{"compound": "α-cristobalite SiO2(101) slab terminated by 4.9 single Si–OH groups per nm² of surface", "system": "etch step (*O)3SiCl + HF(g) → (*O)3SiF + HCl(g) (HF replacing Cl), 1.63 nm² cell", "method": "r2SCAN+rVV10", "zero-point correction to the activation barrier (from the adsorbed state) [eV]": -0.07, "zero-point correction to the transition-state energy (relative to the separated reactants) [eV]": 0.01, "zero-point correction to the adsorption energy before reaction [eV]": 0.08, "zero-point correction to the reaction energy (from the separated reactants to the separated products) [eV]": -0.03}
{"compound": "the reaction NbCl3* → NbCl2* + Cl* on Si-terminated NbSi2(10-12)", "method": "rev-vdW-DF2", "remark": "this method missed its lab check; the surface itself rearranges", "activation barrier from the adsorbed reactant [eV]": 0.46}
{"compound": "low-density a-InGaZnO4 model with ρ = 4.75 g·cm⁻³", "system": "O atom (neighbours Zn at 2.10 Å (which has 4 O), In at 2.15 Å (5 O), In at 2.16 Å (3 O), In at 2.36 Å (6 O); 2.87 Å from the defect) at an O vacancy (charge +1; the missing O was bonded to 2 In and 1 Zn; nearest metals In at 2.0 Å, In at 2.5 Å, Zn at 2.7 Å, Ga at 3.3 Å and In at 3.6 Å)", "method": "LAK on r2SCAN geometries", "remark": "not checked against measurements; a learned potential made the glass; this form is never the stable one in HSE06", "isotropic ¹⁷O hyperfine coupling [MHz]": -55.5, "principal ¹⁷O hyperfine value (smallest in size) [MHz]": -42.8, "principal ¹⁷O hyperfine value (middle in size) [MHz]": -42.9, "principal ¹⁷O hyperfine value (largest in size) [MHz]": -80.8}
{"compound": "SiO2/Si(001) (model 3)", "system": "Si atom (bonded to 1 H at 1.45 Å, 2 O at 1.64 to 1.65 Å and 1 Si at 2.30 Å; bonded to the added H; 0.5 Å into the amorphous SiO2 from the interface) at a regular Si-Si bond with added 2 H (charge 0; 0.6 Å into the Si from the interface) in a stack", "method": "PBEsol ΔSCF on HSE06 geometries", "remark": "atoms' shifts narrowly missed their lab check; one small model of the interface; atoms move off their sites; a lower structure may be missing; the frozen core made Si's shifts 12% too large in test molecules; includes this model's interface dipole", "core-level Si 2p binding-energy shift (relative to the mean line inside the Si without the defect) [eV]": 1.77, "initial-state part of the Si 2p shift (relative to the mean line inside the Si without the defect) [eV]": 0.63, "final-state (screening) part of the Si 2p shift (relative to the mean line inside the Si without the defect) [eV]": 1.14}
{"compound": "gas-phase dissociative ionization e⁻ + Ru(MeCp)H → Ru(MeCp)⁺ + H + 2 e⁻", "method": "PBE0-D3(BJ)//ωB97X-D3(BJ)", "remark": "not checked against measurements", "thermochemical threshold energy at 0 K [eV]": 8.65}
{"compound": "hydroxylated α-Al2O3(0001), with 15.3 bridging OH per nm²", "system": "O atom (bonded to Mo; accepting an H bond from O) of intact adsorbed MoOCl4, coverage 0.73 per nm²", "method": "r2SCAN+rVV10", "remark": "a bond of the surface opens", "bond length O-Mo [Å]": 1.68, "hydrogen-bond length from H to its acceptor (accepted from O) [Å]": 1.90, "height above the adsorbate-free surface's top heavy atom [Å]": 2.5}
{"compound": "I⁻ + ZnCl dissociation channel of isolated ZnClI⁻", "method": "ωB97M-V//ωB97X-D3(BJ)", "remark": "not checked against measurements", "dissociation energy at 0 K [eV]": 1.49}
{"compound": "amorphous Si3N4 with 4.3 NH2 and 4.3 NH per nm²", "system": "reaction C5HF6O2* + H* → Hhfac at a full inhibitor layer of hexafluoroacetylacetone (enol) (bound by Hhfac + NH2* → C5HO2F6* + NH3; 1.7 per nm²), 1.16 nm² cell", "method": "HSE06-D3(BJ)//r2SCAN+rVV10", "remark": "r2SCAN+rVV10 missed its lab check on layers' densities and losses; its edge-sharing tetrahedra may be unusually reactive; one patch of a glass that a learned potential made; the slab has a lower form", "activation barrier [eV]": 3.85, "reaction energy (to the adsorbed products) [eV]": 3.39, "reaction energy (to the separated products) [eV]": 4.08, "desorption energy of the gaseous product [eV]": 0.69}
{"compound": "clean (-111)-oriented monoclinic HfO2 surface", "system": "C atom (bonded to H, O and 2 C) of intact adsorbed iPrOH, coverage 0.76 per nm²", "method": "r2SCAN on r2SCAN+rVV10 geometries", "Bader charge of C (ground state) [e]": 0.49, "Bader charge of C (with the core hole, counting its charge) [e]": -0.58, "adsorbate's gain of Bader electrons with the core hole (which overstates the charge transfer)": 0.14}
{"compound": "reactant complex of the gas-phase abstraction Rh(Me-amd)(CO)2 + OH → Rh(CH3NC(CH3)NCH2)(CO)2 + H2O", "system": "doublet; Me-amd: N,N'-dimethylacetamidinate", "method": "ωB97M-V//ωB97X-D3(BJ)", "remark": "not checked against measurements", "enthalpy at 298 K relative to the separated reactants [kJ/mol]": -112.7}
{"compound": "amorphous mixed oxide of indium, gallium and zinc in the atomic proportions 1:3:2", "system": "O atom (neighbours Ga at 1.81 Å (which has 4 O), Ga at 1.82 Å (4 O), Zn at 2.30 Å (5 O); 2.85 Å from the defect) at interstitial H (charge -1; as H on metal; nearest metals Zn at 1.7 Å, Zn at 2.1 Å, Ga at 2.5 Å, In at 3.2 Å and Zn at 3.4 Å)", "method": "r2SCAN ΔSCF", "remark": "not checked against measurements; a learned potential made the glass; usually not the lowest form at this charge; without the cell's charged background, about 0.2 eV higher per unit of positive charge", "core-level O 1s binding-energy shift (relative to its element's mean in the defect-free film) [eV]": -0.12}
{"compound": "tetragonal molybdenum disilicide", "space_group": "I4/mmm", "system": "freestanding 0.59-nm-thick (101)-oriented thin film, 6 atomic layers, both faces Si-terminated and cut 0.99 Å above the next Mo layer, with 7.4 F atoms/nm² adsorbed in an ordered layer on the top face, 300 K, current along [1-1-1]", "method": "r2SCAN", "remark": "not checked against measurements", "ballistic conductance per width [G₀/nm]": 2.80, "ballistic conductance per cross-sectional area [×10¹⁵ S/m²]": 0.366, "ratio to the bulk's ballistic conductance per area": 2.70, "ratio to the bulk's conductivity (at the same constant relaxation time)": 1.57, "ratio to the clean film's ballistic conductance (along the same crystal direction)": 0.605}
{"compound": "water-induced Si–O bond rupture facilitated by aqueous H2SO4 in the organosilicate low-k model compound Si(CH3)(OH)2-OSiH3", "system": "3 further explicit waters, etchant at 1 mol/L, its parts already together, associative path", "method": "ωB97M-V/C-PCM//B3LYP-D4", "remark": "this method missed its lab check", "Gibbs energy barrier at 25 °C (largest rise from the reactants or any minimum reached first) [kJ/mol]": 73.2, "log10 of the Eyring rate per bond in s⁻¹ (25 °C, 1 mol/L of preassociated etchant)": 0.0}
{"compound": "gas-phase reaction MoO2I2 + SiH3N(CH3)2 → MoO2(N(CH3)2)I + SiH3I", "method": "PW6B95-D3(BJ)//ωB97X-D3(BJ)", "remark": "not checked against measurements", "reaction enthalpy at 298 K [kJ/mol]": -17.1}
{"compound": "initially bare TaN(100) in its cubic phase, after F-for-N substitution of 5.2 N per nm² at 3 F per N", "system": "0.77 nm² cell", "method": "r2SCAN+rVV10", "remark": "a rebuilt layer, which a real surface needn't reach; r2SCAN+rVV10's magnetism here may be an artefact; the slab may be too thin; the starting surface has a lower form", "mean Bader charge before the modification (surface Ta bonded to 1 F of the added atoms) [e]": 1.94, "mean Bader charge after the modification (surface Ta bonded to 1 F of the added atoms) [e]": 2.03, "mean length of the intact back bonds to N before the modification (surface Ta bonded to 1 F of the added atoms) [Å]": 2.198, "mean length of the intact back bonds to N after the modification (surface Ta bonded to 1 F of the added atoms) [Å]": 2.202}
{"compound": "third transition state in the aqueous cleavage of the Si-O bond of Si(OSiH3)2F-OSiH3 (a cluster model of SiO2) by H3PO4 with H3O⁺", "system": "3 further explicit waters, etchant at 1 mol/L, its parts already together, associative path; at this point: Si-O breaks", "method": "B3LYP-D4/C-PCM", "Si-O distance (bond to the leaving group) [Å]": 2.231, "magnitude of the imaginary frequency [cm-1]": 92}
{"compound": "Rh self-diffusion along the coincidence interface of Rh(111) with Si-terminated 3C-SiC(111)", "system": "matched at 4:3 surface cells, rotated by 30°, SiC strained by 0.7% and 0.7%", "method": "PBEsol", "remark": "the same calculation in r2SCAN missed its lab check; an idealized interface; metastable, as the host can rebuild around the defect; may depend on the cell's width", "migration barrier of the Rh self-interstitial (along [-101]) [eV]": 1.35, "migration barrier of the Rh self-interstitial (along [1-21]) [eV]": 1.35}
{"compound": "H at an interstitial site in amorphous In-Zn oxide (In:Zn = 1:2 at. ratio)", "system": "mean over sites", "method": "HSE06", "remark": "a learned potential made the glass; not checked against measurements; only 5 of 28 sites gave a value; in r2SCAN it would probably ionise first at some sites; a larger cell would probably lower r2SCAN's barrier at most sites", "lowest single-hop barrier (charge -1, from H on metal to a hydroxyl) [eV]": 1.05}
{"compound": "wurtzite GaN with Sc on 50% of the cation sites", "system": "(0001) film at +1% biaxial strain, one quasi-random Ga24Sc24N48 cell, uniform polarization reversal through the layered hexagonal structure", "method": "LDA", "spontaneous polarization (half the charge switched along c) [μC/cm²]": 89.1}
{"compound": "orthorhombic yttrium trifluoride", "system": "Sn on the Y site", "method": "DD-RSH-CAM", "remark": "the carriers may be the host's own; a charge may not be stable; this method missed its lab check on levels", "emission width at 300 K (hole capture at charge -2) [eV]": 0.81}
{"compound": "dissociation step Ti(CH3)Cl3(a) → TiCl3(a) + CH3(a) on the Si-terminated C49-TiSi2(021) slab (bulk cell with a < c < b)", "method": "rev-vdW-DF2", "remark": "DFT didn't follow the whole path", "Ti-C distance in the transition state (breaking bond) [Å]": 2.20, "magnitude of the transition state's imaginary frequency (rigid slab) [cm-1]": 326, "net Bader charge on the adsorbate in the transition state [e]": -0.30, "zero-point correction to the forward barrier [eV]": -0.02}
{"compound": "otherwise H-covered Si(110)", "system": "reaction F* + H* → HF(g) (recombinative desorption) at two bonded surface atoms (Si-F and Si-H), 1.25 nm² cell", "method": "transition-state theory on RPBE//r2SCAN+rVV10", "remark": "r2SCAN+rVV10 missed its lab check on barriers; the products lie above the transition state", "log10 of the rate constant of crossing the barrier in s⁻¹ (400 °C)": -8.1, "log10 of the rate constant of crossing the barrier in s⁻¹ (600 °C)": -3.2, "log10 of the rate constant of crossing the barrier in s⁻¹ (800 °C)": -0.1, "log10 of the rate constant of crossing the barrier in s⁻¹ (1000 °C)": 2.0}
{"compound": "a-SiCN:H with 21 at.% H (modeled as Si46N32C26H28)", "system": "reaction Si-C + NH3 → Si-NH2 + H-C of one molecule with one Si-C bond, mean over 3 typical bonds", "method": "PBE0-D3(BJ) on r2SCAN+rVV10 geometries", "remark": "the same calculation in r2SCAN+rVV10 missed its lab check on reaction energies; the glass is a bond-switching model; this glass's gap and easiest reactions may be those of defects; many such bonds gave no path", "reaction energy (from the free gas and the empty glass, negative if favourable) [eV]": 0.26}
{"compound": "zincblende indium(III) phosphide", "space_group": "F-43m", "system": "Au on the In site, neutral, 2 unpaired electrons", "method": "r2SCAN + T-matrix", "remark": "not checked against measurements; leaves out scattering by the defect's spin or reorientation; sensitive to a small gap between the defect's levels", "resonant phonon-scattering frequency [THz]": 0.88}
{"compound": "indium zinc oxide (amorphous, 2 In per 1 Zn)", "system": "metal with the most spin at an O vacancy holding one H (charge 0; with one electron trapped on metals)", "method": "r2SCAN", "remark": "not checked against measurements; a learned potential made the glass; this method's Ga and In couplings were 30 to 70% too small in two measured radicals; the isotropic part lacks core polarization; such forms are almost never the stable ones; most sites may ionize in a larger cell; some sites aren't minima in HSE06", "isotropic ¹¹⁵In hyperfine coupling (mean over 4 sites where that is In) [MHz]": 3070, "isotropic ¹¹⁵In hyperfine coupling (lowest of 4 sites where that is In) [MHz]": 2027, "isotropic ¹¹⁵In hyperfine coupling (highest of 4 sites where that is In) [MHz]": 4454, "scatter (1σ) of the isotropic ¹¹⁵In hyperfine coupling (over 4 sites where that is In) [MHz]": 1079}
{"compound": "tetragonal NiZrP2", "space_group": "P4/nmm", "system": "r2SCAN structure", "method": "HSE06 + Boltzmann transport with a constant mean free path", "remark": "not checked against measurements", "transverse orbital magnetoresistance Δρ/ρ (averaged over three axes, with field times mean free path at 100 T nm) [%]": 2.5, "transverse orbital magnetoresistance Δρ/ρ (averaged over three axes, with field times mean free path at 1000 T nm) [%]": 73, "longitudinal orbital magnetoresistance Δρ/ρ (averaged over three axes, with field times mean free path at 100 T nm) [%]": 1.7, "longitudinal orbital magnetoresistance Δρ/ρ (averaged over three axes, with field times mean free path at 1000 T nm) [%]": 23}
{"compound": "C6H6 on β-Mo2N(001) with both Mo and N atoms in the terminating layer", "method": "detailed balance with unit sticking on r2SCAN+rVV10//rev-vdW-DF2", "remark": "the same calculation in rev-vdW-DF2 missed its lab check on binding energies", "log10 of the desorption rate constant in s⁻¹ (200 °C)": -13.4, "log10 of the desorption rate constant in s⁻¹ (300 °C)": -8.1, "log10 of the desorption rate constant in s⁻¹ (400 °C)": -4.4}
{"compound": "Mo(110) + 21.5 H/nm² (adsorbed on the bare surface)", "system": "reaction H(g) → H(surface), 0.84 nm² cell", "method": "r2SCAN+rVV10", "remark": "this method missed its lab check", "mean reaction energy (from zero up to this coverage) [eV]": -2.88}
{"compound": "the aqueous equilibrium NH4⁺ ⇌ NH3 + H⁺", "method": "ωB97M-V/SMD//B3LYP-D4 with 12 explicit outer waters", "remark": "the method's mean absolute error on like measurements is 1.1 log units", "pKa at 25 °C": 8.1, "standard Gibbs energy of reaction at 25 °C [kJ/mol]": 46.2}
{"compound": "solution-phase oxidation by HO2⁻ of the Ge–Si linkage in Ge(SiH3)(OH)2–SiH3 (a cluster mimicking SiGe, with water as solvent)", "system": "1 further explicit water, etchant at 1 mol/L, multistep oxidation", "method": "ωB97M-V/C-PCM//B3LYP-D4", "remark": "this method missed its lab check; with so few waters the separated reactants lie too high, so the etchant seems too reactive", "Gibbs energy of the reactant complex relative to the separated reactants (25 °C) [kJ/mol]": -7.0, "Gibbs energy of the first transition state relative to the separated reactants (Si-O forms, 25 °C) [kJ/mol]": -2.7, "Gibbs energy of the first intermediate relative to the separated reactants (with the bond whole, 25 °C) [kJ/mol]": -39.1, "Gibbs energy of the second intermediate relative to the separated reactants (with the bond broken and nothing in its place, 25 °C) [kJ/mol]": -56.2, "Gibbs energy of the third transition state relative to the separated reactants (Ge-O forms and O-O breaks, 25 °C) [kJ/mol]": -12.0, "Gibbs energy of the product complex relative to the separated reactants (25 °C) [kJ/mol]": -478.5}
{"compound": "acid hydrolysis of the Si–C bond in Si(OH)3-CH2SiH3 (a cluster model of SiC or SiCO) by H3O⁺ in aqueous solution", "system": "2 further explicit waters, etchant at 1 mol/L, an alternative to the lowest path found, direct path with no adduct", "method": "DLPNO-CCSD(T)/CBS//B3LYP-D4 plus ωB97M-V/SMD solvation", "remark": "this method missed its lab check; probably too high, as the hydronium must stay beside the bond", "Gibbs energy barrier at 25 °C (largest rise from the reactants or any minimum reached first) [kJ/mol]": 155.7}
{"compound": "copper cluster containing 4 atoms, supported on cobalt(0001)", "system": "unreacted with the surface", "method": "r2SCAN+rVV10", "remark": "this method missed its lab check", "energy of the heaped or upright form less the flat-lying form [eV]": 0.80}